First-principles data

beryllium chloride BeCl₂ [I-43m, no. 217]; r2SCAN0; calculated band-gap energy: 9.18 eV
Se₅TeW₃ [Cm, no. 8]; optB86b-vdW; calculated band-gap energy: 0.90 eV
thallium bismuth selenide TlBiSe₂ [P6₃/mmc, no. 194]; hybrid DFT (HSE06); calculated band-gap energy: 0.70 eV
BiBO3 [R32]; hybrid DFT (HSE06); calculated band-gap energy: 3.68 eV